| Formula | Symmetry | Case | Method | Remark | Result |
|---|---|---|---|---|---|
| CoSi2(111) surface reaction SiH2I2* → SiH2I* + I* (Si-terminated slab, 16.1 at./nm² of preadsorbed Si) | - | slab area 1.12 × 10⁻¹⁴ cm² per cell | harmonic transition-state theory on RPBE//rev-vdW-DF2 | - | log10 of the backward rate constant in s⁻¹ (300 °C, per site at unit coverages) -0.5; log10 of the reaction probability per collision from the gas (300 °C) -11.5 |
| CaTiO3 perovskite (2 Nb_Ti + 1 Ca vacancy per 8 f.u.) | - | minimum-energy configuration among those sampled, fully optimized, P1 symmetry, a ≤ b ≤ c in pseudocubic notation, monodomain, clamped-cell response at 0 K | DFT (LDA) | the same calculation in r2SCAN+rVV10 missed its lab check; the cell is polar, so this may be a frozen ferroelectric's response; r2SCAN+rVV10 overestimates undoped CaTiO3's permittivity | lowest principal static permittivity 74.2; middle principal static permittivity 104; highest principal static permittivity 126 |
| one ruthenium atom on free-standing monolayer 1H-WSe2 with oxygen in place of one selenium of the upper face | - | at the highest point of the minimum-energy path through the sheet | r2SCAN+rVV10 | - | height above the sheet's mid-plane 0.41 Å; Bader charge of Ru 0.00 e; Hirshfeld moment of Ru 0.00 μB; net spin moment 0 μB; shortest Ru-W distance 2.30 Å; shortest Ru-Se distance 2.41 Å |
| gaseous AuMe2(PMe3) | - | name: dimethyl(trimethylphosphine)gold | ωB97M-V without VV10//ωB97X-D3(BJ) | not checked against measurements | mean static electronic polarizability 20.4 Å³ |
| ZB InAs | - | Ge_As, charge state -1 | DFT (PBEsol) | the host's gap nearly or wholly closes in this functional | on-site force constant of Ge (in any direction) 9.8 eV/Å² |
| clean (100)-oriented TiN surface | - | reaction Hf(NEtMe)4 → C12H31HfN4* + H* (by C-H scission, with the H going to the surface's N; Hf(NEtMe)4 = tetrakis(ethylmethylamido)hafnium), 1.16 nm² of surface per supercell | rev-vdW-DF2//r2SCAN+rVV10 | r2SCAN+rVV10 missed its lab check on barriers; crowded by its periodic images | activation barrier (from the adsorbed state) 1.22 eV; transition-state energy (relative to the separated reactants) -1.11 eV |
| Ir_2 on clean rutile TiO2(110) | - | putative global minimum, unreacted with the surface | r2SCAN+rVV10 | this method missed its lab check; depends on the slab's thickness | binding energy per atom against isolated adatoms (positive if bound) 1.32 eV; energy to detach one atom as an isolated adatom 2.63 eV; energy per atom relative to the bulk metal 3.59 eV; binding energy per atom against free atoms (positive if bound) 3.99 eV |
| the gas-phase dissociation SbH2(OMe)⁻ → SbH(OMe)⁻ + H | - | - | ωB97M-V//ωB97X-D3(BJ) | not checked against measurements | dissociation energy at 0 K 1.51 eV |
| non-crystalline HfO2 with an areal fluorine density of 6.7 atoms nm⁻² | - | reaction F* + BuSH → SBu* + HF (BuSH = butanethiol), 1.19 nm² supercell, gas pressure 10 Pa | transition-state theory on ωB97M-V//r2SCAN+rVV10 | r2SCAN+rVV10 missed its lab check on sticking probabilities; includes a rearrangement of the surface; one patch of a glass that a learned potential made; other bonds change too; the slab has a lower form | log10 of the net rate per site in s⁻¹, ignoring competing reactions (150 °C) -5.9; log10 of the net rate per site in s⁻¹, ignoring competing reactions (250 °C) -3.4; log10 of the net rate per site in s⁻¹, ignoring competing reactions (350 °C) -2.6; log10 of the net rate per site in s⁻¹, ignoring competing reactions (450 °C) -2.2 |
| Si36O75H6 model of amorphous SiO2 with a 1:6 OH-to-Si ratio | - | reaction Si-OH + HCl → Si-Cl + H2O of one molecule with one Si-OH bond, lowest among the bonds of this kind examined | r2SCAN+rVV10 | barely checked against measurements; the glass is a bond-switching model; probably about 0.2 eV too low, to judge by coupled cluster on molecules | transition-state energy (relative to the free gas and the empty glass) 0.59 eV |
| 3C-SiC | F-43m | O on C's site, charge +1, 1 unpaired electron, no free-carrier scattering, 1e20 defects/cm³, 300 K, relaxation-time approximation | r2SCAN + T-matrix and Boltzmann transport | this method missed its lab check on dopants that give free carriers; the defect's scattering is probably a little low; leaves out scattering by the defect's spin or reorientation | phonon frequency (below which 50% of the heat is carried) 3.8 THz; phonon mean free path (below which 50% of the heat is carried) 280 nm |
| reaction Ru(cymene)(chd)* → Ru(cyclo[CH2CHCHCHCHCH])(cymene)* + H* on Ru(0001) precovered with 10.1 H per nm² | - | 1.59 nm² cell, chd: 1,3-cyclohexadiene, cymene: p-cymene | r2SCAN+rVV10//rev-vdW-DF2 | the same calculation in rev-vdW-DF2 missed its lab check on clean surfaces' barriers; the search may have missed a lower arrangement of the layer; any barrier to entering the layer is left out | energy of the transition state relative to the gas-phase reactant -1.11 eV |
| O2 adsorbed on amorphous SiO2 with 4.1 Si-CH3 per nm² | - | coverage 0.69 per nm², reacted: CH3O2 (with CH3 from the surface, on Si) | rev-vdW-DF2//r2SCAN+rVV10 | not checked against measurements; one small patch, and a learned potential made the glass; other products may be lower | reactive adsorption energy from the gas (negative if exothermic) -1.70 eV |
| the gas-phase dissociation Al(nBu)Cl2⁺ → AlCl2⁺ + nBu | - | - | ωB97M-V//ωB97X-D3(BJ) | not checked against measurements | dissociation energy at 0 K 2.09 eV |
| dissociation of adsorbed SiHI2 into adsorbed SiHI and adsorbed I on the Ru/Si-terminated (110) surface of CsCl-type RuSi | - | - | rev-vdW-DF2 | - | Si-I distance in the transition state (breaking bond) 3.58 Å; magnitude of the transition state's imaginary frequency (rigid slab) 37 cm-1; net Bader charge on the adsorbate in the transition state 0.06 e; zero-point correction to the forward barrier -0.02 eV |
| amorphous Al2O3 with 7.2 OH per nm² | - | reaction C3H9OSi* + H2 → C3H10OSi + H* at a full inhibitor layer of chlorotrimethylsilane (bound by SiMe3Cl + H* → SiC3H9* + HCl; 2.7 per nm²), 1.11 nm² cell | rev-vdW-DF2//r2SCAN+rVV10 | r2SCAN+rVV10 missed its lab check on layers' densities and losses; one patch of a glass that a learned potential made; other bonds change too; the slab has a lower form | reaction energy (from the separated reactants to the adsorbed products) 1.03 eV; reaction energy (from the separated reactants to the separated products) 2.12 eV; desorption energy of the gaseous product 1.09 eV |